Calculated properties

crystal  symmetry  theory  formation energy per atom [eV atom⁻¹]
monoclinic SiTeS4  C2/m  r2SCAN+rVV10  -0.28
monoclinic FeRhO2(SO4)  P2_1/m  r2SCAN+U+rVV10  -1.37
triclinic Sr2Zn2TiN4  P-1  r2SCAN  -0.89
rhombohedral Ca3CSe  R3c  r2SCAN  -0.76